neutral Al atom interacting with a neutral As atom in vacuum, for the lowest-energy unrestricted determinant found by scalar-relativistic r²SCAN => expectation value of S² (0.2 Å apart) 2.00, expectation value of S² (0.25 Å apart) 2.00, expectation value of S² (0.3 Å apart) 2.00, expectation value of S² (0.35 Å apart) 2.00, expectation value of S² (0.4 Å apart) 0.00, expectation value of S² (0.45 Å apart) 0.00
neutral Ca atom interacting with a neutral Mn atom in vacuum, for the lowest-energy unrestricted determinant found by scalar-relativistic r²SCAN => expectation value of S² (0.5 Å apart) 0.76, expectation value of S² (0.6 Å apart) 0.75, expectation value of S² (0.7 Å apart) 0.75, expectation value of S² (0.8 Å apart) 0.75, expectation value of S² (0.9 Å apart) 0.75, expectation value of S² (1 Å apart) 0.75
neutral Si atom interacting with a neutral Tl atom in vacuum, for the lowest-energy unrestricted determinant found by scalar-relativistic r²SCAN => expectation value of S² (1.2 Å apart) 0.76, expectation value of S² (1.3 Å apart) 0.76, expectation value of S² (1.4 Å apart) 0.76, expectation value of S² (1.5 Å apart) 0.76, expectation value of S² (1.6 Å apart) 0.76, expectation value of S² (1.8 Å apart) 0.76
an isolated pair of neutral Al and S atoms, lowest electronic state found, spin-unrestricted by scalar-relativistic r²SCAN => expectation value of S² (1.5 Å apart) 0.75, expectation value of S² (1.6 Å apart) 0.75, expectation value of S² (1.8 Å apart) 0.76
neutral Sr atom interacting with a neutral Sb atom in vacuum, for the lowest-energy unrestricted determinant found by scalar-relativistic r²SCAN => expectation value of S² (0.7 Å apart) 0.75, expectation value of S² (0.8 Å apart) 0.75, expectation value of S² (0.9 Å apart) 0.75, expectation value of S² (1 Å apart) 0.75, expectation value of S² (1.1 Å apart) 0.75, expectation value of S² (1.2 Å apart) 0.75
neutral Li atom interacting with a neutral N atom in vacuum, for the lowest-energy unrestricted determinant found by scalar-relativistic r²SCAN => expectation value of S² (0.6 Å apart) 0.00, expectation value of S² (0.7 Å apart) 0.00, expectation value of S² (0.8 Å apart) 0.00, expectation value of S² (0.9 Å apart) 0.00, expectation value of S² (1 Å apart) 0.00, expectation value of S² (1.1 Å apart) 2.01
an isolated pair of neutral Hf and Os atoms, lowest electronic state found, spin-unrestricted by scalar-relativistic r²SCAN => expectation value of S² (0.45 Å apart) 0.00, expectation value of S² (0.5 Å apart) 2.01, expectation value of S² (0.6 Å apart) 2.00, expectation value of S² (0.7 Å apart) 2.00, expectation value of S² (0.8 Å apart) 2.00, expectation value of S² (0.9 Å apart) 0.54
neutral K atom interacting with a neutral Pt atom in vacuum, for the lowest-energy unrestricted determinant found by scalar-relativistic r²SCAN => expectation value of S² (1.3 Å apart) 0.76, expectation value of S² (1.4 Å apart) 0.76, expectation value of S² (1.5 Å apart) 0.76, expectation value of S² (1.6 Å apart) 0.76, expectation value of S² (1.8 Å apart) 0.76, expectation value of S² (2 Å apart) 0.76
an isolated pair of neutral Cl and Pb atoms, lowest electronic state found, spin-unrestricted by scalar-relativistic r²SCAN => expectation value of S² (1.3 Å apart) 0.76, expectation value of S² (1.4 Å apart) 0.76, expectation value of S² (1.5 Å apart) 0.76, expectation value of S² (1.6 Å apart) 0.76, expectation value of S² (1.8 Å apart) 0.75, expectation value of S² (2 Å apart) 0.75
neutral V atom interacting with a neutral W atom in vacuum, for the lowest-energy unrestricted determinant found by scalar-relativistic r²SCAN => expectation value of S² (1.3 Å apart) 0.75, expectation value of S² (1.4 Å apart) 0.75, expectation value of S² (1.5 Å apart) 0.76, expectation value of S² (1.6 Å apart) 0.76, expectation value of S² (1.8 Å apart) 1.37, expectation value of S² (2 Å apart) 2.25
an isolated pair of neutral Ni and Ru atoms, lowest electronic state found, spin-unrestricted by scalar-relativistic r²SCAN => expectation value of S² (1.3 Å apart) 2.09, expectation value of S² (1.4 Å apart) 2.02, expectation value of S² (1.5 Å apart) 2.01, expectation value of S² (1.6 Å apart) 6.02, expectation value of S² (1.8 Å apart) 6.04, expectation value of S² (2 Å apart) 6.06
an isolated pair of neutral Sb and W atoms, lowest electronic state found, spin-unrestricted by scalar-relativistic r²SCAN => expectation value of S² (1.5 Å apart) 3.79, expectation value of S² (1.6 Å apart) 3.78, expectation value of S² (1.8 Å apart) 3.79, expectation value of S² (2 Å apart) 3.84, expectation value of S² (2.2 Å apart) 4.02, expectation value of S² (2.4 Å apart) 4.42
an isolated pair of neutral He and Zr atoms, lowest electronic state found, spin-unrestricted by scalar-relativistic r²SCAN => expectation value of S² (0.07 Å apart) 12, expectation value of S² (0.1 Å apart) 12, expectation value of S² (0.125 Å apart) 6.00, expectation value of S² (0.15 Å apart) 6.00, expectation value of S² (0.2 Å apart) 12, expectation value of S² (0.25 Å apart) 12
an isolated pair of neutral Hg and Bi atoms, lowest electronic state found, spin-unrestricted by scalar-relativistic r²SCAN => expectation value of S² (2.8 Å apart) 3.77, expectation value of S² (3 Å apart) 3.77
neutral B atom interacting with a neutral Ne atom in vacuum, for the lowest-energy unrestricted determinant found by scalar-relativistic r²SCAN => expectation value of S² (0.6 Å apart) 0.75, expectation value of S² (0.7 Å apart) 0.75, expectation value of S² (0.8 Å apart) 0.76, expectation value of S² (0.9 Å apart) 0.76, expectation value of S² (1 Å apart) 0.76, expectation value of S² (1.1 Å apart) 0.76
an isolated pair of neutral Cl and Tc atoms, lowest electronic state found, spin-unrestricted by scalar-relativistic r²SCAN => expectation value of S² (0.6 Å apart) 0.00, expectation value of S² (0.7 Å apart) 0.00, expectation value of S² (0.8 Å apart) 2.01, expectation value of S² (0.9 Å apart) 2.02, expectation value of S² (1 Å apart) 2.01, expectation value of S² (1.1 Å apart) 2.01
neutral Be atom interacting with a neutral Ti atom in vacuum, for the lowest-energy unrestricted determinant found by scalar-relativistic r²SCAN => expectation value of S² (2.2 Å apart) 6.04
neutral Cl atom interacting with a neutral Mo atom in vacuum, for the lowest-energy unrestricted determinant found by scalar-relativistic r²SCAN => expectation value of S² (2 Å apart) 8.76
neutral F atom interacting with a neutral Zn atom in vacuum, for the lowest-energy unrestricted determinant found by scalar-relativistic r²SCAN => expectation value of S² (0.45 Å apart) 0.75, expectation value of S² (0.5 Å apart) 0.75, expectation value of S² (0.6 Å apart) 0.75, expectation value of S² (0.7 Å apart) 0.75, expectation value of S² (0.8 Å apart) 0.75, expectation value of S² (0.9 Å apart) 0.75
neutral Zr atom interacting with a neutral I atom in vacuum, for the lowest-energy unrestricted determinant found by scalar-relativistic r²SCAN => expectation value of S² (1.4 Å apart) 3.77, expectation value of S² (1.5 Å apart) 3.76, expectation value of S² (1.6 Å apart) 3.76, expectation value of S² (1.8 Å apart) 1.32, expectation value of S² (2 Å apart) 1.33, expectation value of S² (2.2 Å apart) 1.39
neutral C atom interacting with a neutral Ir atom in vacuum, for the lowest-energy unrestricted determinant found by scalar-relativistic r²SCAN => expectation value of S² (0.2 Å apart) 0.76, expectation value of S² (0.25 Å apart) 0.76, expectation value of S² (0.3 Å apart) 0.76, expectation value of S² (0.35 Å apart) 0.76, expectation value of S² (0.4 Å apart) 0.76, expectation value of S² (0.45 Å apart) 0.76
neutral Cu atom interacting with a neutral Sr atom in vacuum, for the lowest-energy unrestricted determinant found by scalar-relativistic r²SCAN => expectation value of S² (1.2 Å apart) 0.77, expectation value of S² (1.3 Å apart) 0.78, expectation value of S² (1.4 Å apart) 0.78, expectation value of S² (1.5 Å apart) 0.78, expectation value of S² (1.6 Å apart) 0.78, expectation value of S² (1.8 Å apart) 0.76
an isolated pair of neutral Li and I atoms, lowest electronic state found, spin-unrestricted by scalar-relativistic r²SCAN => expectation value of S² (0.35 Å apart) 0.00, expectation value of S² (0.4 Å apart) 0.00, expectation value of S² (0.45 Å apart) 0.00, expectation value of S² (0.5 Å apart) 0.00, expectation value of S² (0.6 Å apart) 0.00, expectation value of S² (0.7 Å apart) 0.00
neutral He atom interacting with a neutral V atom in vacuum, for the lowest-energy unrestricted determinant found by scalar-relativistic r²SCAN => expectation value of S² (0.6 Å apart) 3.76, expectation value of S² (0.7 Å apart) 3.77, expectation value of S² (0.8 Å apart) 3.77, expectation value of S² (0.9 Å apart) 3.77, expectation value of S² (1 Å apart) 3.78, expectation value of S² (1.1 Å apart) 8.75
neutral Br atom interacting with a neutral Ba atom in vacuum, for the lowest-energy unrestricted determinant found by scalar-relativistic r²SCAN => expectation value of S² (0.7 Å apart) 1.31, expectation value of S² (0.8 Å apart) 0.75, expectation value of S² (0.9 Å apart) 0.75, expectation value of S² (1 Å apart) 0.75, expectation value of S² (1.1 Å apart) 1.25, expectation value of S² (1.2 Å apart) 3.76
an isolated pair of neutral Li and Mo atoms, lowest electronic state found, spin-unrestricted by scalar-relativistic r²SCAN => expectation value of S² (0.35 Å apart) 3.75, expectation value of S² (0.4 Å apart) 3.75, expectation value of S² (0.45 Å apart) 3.75, expectation value of S² (0.5 Å apart) 3.75, expectation value of S² (0.6 Å apart) 0.76, expectation value of S² (0.7 Å apart) 0.76
neutral Be atom interacting with a neutral Zn atom in vacuum, for the lowest-energy unrestricted determinant found by scalar-relativistic r²SCAN => expectation value of S² (0.8 Å apart) 2.02, expectation value of S² (0.9 Å apart) 2.02, expectation value of S² (1 Å apart) 2.02, expectation value of S² (1.1 Å apart) 2.01, expectation value of S² (1.2 Å apart) 2.01, expectation value of S² (1.3 Å apart) 2.01
neutral O atom interacting with a neutral Pd atom in vacuum, for the lowest-energy unrestricted determinant found by scalar-relativistic r²SCAN => expectation value of S² (0.5 Å apart) 2.04, expectation value of S² (0.6 Å apart) 2.04, expectation value of S² (0.7 Å apart) 2.03, expectation value of S² (0.8 Å apart) 2.01, expectation value of S² (0.9 Å apart) 2.00, expectation value of S² (1 Å apart) 2.00
neutral C atom interacting with a neutral Ge atom in vacuum, for the lowest-energy unrestricted determinant found by scalar-relativistic r²SCAN => expectation value of S² (1.5 Å apart) 2.02
neutral N atom interacting with a neutral Cd atom in vacuum, for the lowest-energy unrestricted determinant found by scalar-relativistic r²SCAN => expectation value of S² (1.6 Å apart) 0.79, expectation value of S² (1.8 Å apart) 3.77, expectation value of S² (2 Å apart) 3.77, expectation value of S² (2.2 Å apart) 3.78
an isolated pair of neutral Se and La atoms, lowest electronic state found, spin-unrestricted by scalar-relativistic r²SCAN => expectation value of S² (1.3 Å apart) 3.76, expectation value of S² (1.4 Å apart) 3.76, expectation value of S² (1.5 Å apart) 1.22, expectation value of S² (1.6 Å apart) 1.01, expectation value of S² (1.8 Å apart) 0.75, expectation value of S² (2 Å apart) 0.75
neutral Be atom interacting with a neutral Au atom in vacuum, for the lowest-energy unrestricted determinant found by scalar-relativistic r²SCAN => expectation value of S² (0.15 Å apart) 3.75, expectation value of S² (0.2 Å apart) 3.75, expectation value of S² (0.25 Å apart) 3.75, expectation value of S² (0.3 Å apart) 0.76, expectation value of S² (0.35 Å apart) 0.76, expectation value of S² (0.4 Å apart) 0.76